r²SCAN's bands fitted to HSE06's (with spin-orbit coupling) run on BiCd2SbI4 (space group R3m, No. 160), temperature: 600, bands: hse06, carriers: electrons, doping: 19 finished: band gap of the bands used, in HSE06 with spin-orbit coupling = 0.56 eV
Boltzmann equation in PET-MAD, on a structure that the potential relaxed and DFT didn't run on Pt2ZrO6 (space group P-31m), temperature: 300, grain: 50 finished: share of the lattice thermal conductivity that is tunnelling between modes at 300 K by the Boltzmann equation in a learned potential = 0.86 %, share of the heat-carrying phonons' scattering that is by four-phonon collisions at 300 K by the Boltzmann equation in a learned potential = 3.0 %, free path beyond which half of the heat is carried at 300 K by the Boltzmann equation in a learned potential = 72.9 nm, lattice thermal conductivity along a at 300 K by the Boltzmann equation in a learned potential = 28.78 W/(m K), lattice thermal conductivity along b at 300 K by the Boltzmann equation in a learned potential = 28.78 W/(m K), lattice thermal conductivity along c at 300 K by the Boltzmann equation in a learned potential = 17.40 W/(m K)
HSE06 run on Rb2HgZn2GeTe6 (space group C2/c, No. 15) finished: computed band gap = 0.97 eV
HSE06+D3 run on Ba3Mg4Cd2As6 (space group I4/mmm, No. 139) finished: computed band gap = 0.97 eV
Boltzmann equation in PET-MAD, on a structure that the potential relaxed and DFT didn't run on NaTlGa2Te3 (space group Cmcm, No. 63), temperature: 300 finished: mean lattice thermal conductivity at 300 K by the Boltzmann equation in a learned potential = 0.52 W/(m K), lattice thermal conductivity in its best direction at 300 K by the Boltzmann equation in a learned potential = 0.55 W/(m K), lattice thermal conductivity in its worst direction at 300 K by the Boltzmann equation in a learned potential = 0.47 W/(m K), ratio of the best direction's lattice thermal conductivity to the worst's at 300 K by the Boltzmann equation in a learned potential = 1.15, mean lattice thermal conductivity with one isotope of each element at 300 K by the Boltzmann equation in a learned potential = 0.52 W/(m K), mean width of the phonons, as a share of their frequency, at 300 K by the Boltzmann equation in a learned potential = 3.98 %
full matrix elements in PBEsol, on HSE06's bands run on Bi2TeSe2 (space group P-3m1, No. 164), carriers: holes finished: hole mobility from full matrix elements = 17 cm²/(V s)
r²SCAN run on Ag6Sn (space group R-3m, No. 166) finished: magnetic moment = 0.00 μB per atom
HSE06 run on ScSI (space group Pmmn) finished: computed band gap = 2.64 eV
r²SCANh run on ZnMo3Te4 (space group P-1) finished: formation energy = -0.33 eV per atom
r²SCAN run on VNiB3 (space group Cmcm, No. 63) finished: volume = 7.8 Å³ per atom
a learned potential, on a structure that the potential relaxed and DFT didn't run on KVS3 (space group P63/mmc, No. 194) finished: volume by a learned potential, on a structure that it relaxed and DFT didn't = 21.51 Å³ per atom, formation energy by a learned potential, on a structure that it relaxed and DFT didn't = -0.934 eV per atom, energy above rivals by a learned potential, on a structure that it relaxed and DFT didn't = 154 meV per atom
r²SCAN run on Zn2SiO4 (space group R-3) finished: density = 4.26 g/cm³, energy above competing phases = -33 meV/atom, cohesive energy = 4.97 eV/atom; vs experiment: density 4 g/cm³ (willemite)